Simulation summary

Calculations on the gas-phase ion-pair formation e⁻ + ZrF(NMe2)2 → ZrF(NMe2)⁺ + NMe2⁻ + e⁻ with r2SCAN-D4//ωB97X-D3(BJ) (remark: not checked against measurements) yield a reaction threshold energy from thermochemistry at 0 K of 9.51 eV. With r2SCAN-D4//ωB97X-D3(BJ), we obtain for the gas-phase dissociative electron attachment e⁻ + Se(SiMe3)Cl → Se(SiMe3) + Cl⁻ (remark: not checked against measurements) a reaction threshold energy from thermochemistry at 0 K of -0.94 eV. With r2SCAN-D4//ωB97X-D3(BJ), we obtain for the gas-phase ion-pair formation e⁻ + AsMe2(NHMe) → AsMe(NHMe)⁺ + CH3⁻ + e⁻ (remark: not checked against measurements) a reaction threshold energy from thermochemistry at 0 K of 9.08 eV. With B2GP-PLYP-D3(BJ)//ωB97X-D3(BJ), we obtain for gas-phase negative ion formation via e⁻ + SiCl₃(O₂CH) → SiCl₂(O₂CH)⁻ + Cl (remark: not checked against measurements) a reaction threshold energy from thermochemistry at 0 K of 1.73 eV. With B2GP-PLYP-D3(BJ)//ωB97X-D3(BJ), we obtain for the ionizing collision of an electron with a free WF₅(OH) molecule producing WF₄(OH) + F⁺ + 2e (remark: not checked against measurements) a reaction threshold energy from thermochemistry at 0 K of 22.19 eV. Calculations on the gas-phase dissociative electron attachment e⁻ + RhMe → Rh + CH3⁻ with ωB97M-V//ωB97X-D3(BJ) (remark: not checked against measurements; a ground state's spin is unsure; an atom's spin-orbit lowering may be too small) yield a reaction threshold energy from thermochemistry at 0 K of 2.39 eV. With PBE0-D3(BJ)//ωB97X-D3(BJ), we obtain for the ionizing collision of an electron with a free SnClBr₃ molecule producing SnBr₃ + Cl⁺ + 2e (remark: not checked against measurements) a reaction threshold energy from thermochemistry at 0 K of 16.37 eV. With B2GP-PLYP-D3(BJ)//ωB97X-D3(BJ), we obtain for the formation of the CO⁺/HfF₄⁻ ion pair in electron collisions with free HfF₄(CO) molecules (remark: not checked against measurements) a reaction threshold energy from thermochemistry at 0 K of 13.97 eV. Calculations on the gas-phase dissociative ionization e⁻ + SeCl(NCO) → SeCl + NCO⁺ + 2 e⁻ with r2SCAN-D4//ωB97X-D3(BJ) (remark: not checked against measurements) yield a reaction threshold energy from thermochemistry at 0 K of 14.14 eV. Calculations on the gas-phase dissociative electron attachment e⁻ + Mg(OMe)2 → Mg(OMe)⁻ + OCH3 with CCSD(T)//ωB97X-D3(BJ) (remark: not checked against measurements) yield a reaction threshold energy from thermochemistry at 0 K of 2.95 eV. With B2GP-PLYP-D3(BJ)//ωB97X-D3(BJ), we obtain for the gas-phase dissociative electron attachment e⁻ + BCl3(NCMe) → BCl2(NCMe)⁻ + Cl (NCMe: acetonitrile) (remark: not checked against measurements) a reaction threshold energy from thermochemistry at 0 K of 2.17 eV. Calculations on the reaction TiOI₂(g) + e⁻ → TiI₂(g) + O⁻(g) with PBE0-D3(BJ)//ωB97X-D3(BJ) (remark: not checked against measurements) yield a reaction threshold energy from thermochemistry at 0 K of 4.86 eV. Calculations on the gas-phase electron-impact dissociative ionization WCl(NH₂) + e⁻ → NH₂⁺ + WCl + 2e⁻ with r2SCAN-D4//ωB97X-D3(BJ) (remark: not checked against measurements; a ground state's spin is unsure) yield a reaction threshold energy from thermochemistry at 0 K of 15.16 eV. With PBE0-D3(BJ)//ωB97X-D3(BJ), we obtain for the gas-phase dissociative ionization e⁻ + MoO(acac)2 → Mo(acac)2 + O⁺ + 2 e⁻ (acac: acetylacetonato) (remark: not checked against measurements) a reaction threshold energy from thermochemistry at 0 K of 19.53 eV. Calculations on the gas-phase dissociative electron attachment e⁻ + AsCl2(OEt) → AsCl(OEt) + Cl⁻ with r2SCAN-D4//ωB97X-D3(BJ) (remark: not checked against measurements) yield a reaction threshold energy from thermochemistry at 0 K of -0.15 eV. Calculations on the gas-phase ion-pair formation e⁻ + CFClI → CClI⁺ + F⁻ + e⁻ with B2GP-PLYP-D3(BJ)//ωB97X-D3(BJ) (remark: not checked against measurements) yield a reaction threshold energy from thermochemistry at 0 K of 9.35 eV.